DFT results

BaCaSeS [P1, No. 1] | N12-SX | volume: 29.4 Å³/atom
NaAg3Cl3Br [P4/mmm, No. 123] | r2SCAN | volume: 22.3 Å³/atom